DFT results

DFT (r2SCAN) gives SrMgSn (Pnma) a shear modulus μ of 30 GPa and a Young's modulus of 72 GPa.